{"formula": "monoclinic HfO2", "sg": "P21/c", "case": "Ba on Hf's site", "xc": "r2SCAN", "metastable (−/2−) thermodynamic transition level above the valence band edge [eV]": 0.88}